When CsYCdTe3 (space group Cmcm) is calculated with r2SCAN+rVV10, the electron effective mass for density of states calculations is 0.89 m0, the effective conduction band density of states (300 K) is 2.1e+19 per cm³, the CB1–CB2 separation is 0.14 eV, the hole effective mass mp* is 0.50 m0, the valence-band density-of-states effective mass is 0.74 m0 and the valence band effective density of states Nv at 300 K is 1.6e+19 per cm³.
When Ti2Pd3Pt (space group Cmmm) is calculated with r2SCAN meta-GGA, the ε2 at 3 eV excluding the intraband (Drude) term is 25 and the ε2 at 5 eV excluding the intraband (Drude) term is 7.8.